Calculated properties

## theta-Al2O3 in No. 12, V_Al–Mg_Al, charge -1, spin 3/2, on the Al site with 4 O at a mean 1.77 Å and the Al site with 6 O at a mean 1.93 Å, about Cs symmetry, nucleus: Al with 6 O at 1.82 to 1.95 Å, 4.78 Å from the atom with the most spin, mean of 2 alike
r2SCAN on HSE06 geometries results
remark: the ground state is unsure
²⁷Al C_Q: 4.66 MHz
spin-up minus spin-down electron count in the atom's Voronoi cell: -0.006 electrons

## wurtzite AlN, W_Al center, charge 0, spin 3/2, about Cs symmetry, nucleus: Al with 4 N at 1.87 to 1.90 Å, 3.18 Å from the atom with the most spin, mean of 2 alike
PBEsol on HSE06 geometries results
remark: the ground state is unsure
²⁷Al C_Q: -2.51 MHz
spin-up minus spin-down electron count in the atom's Voronoi cell: 0.018 electrons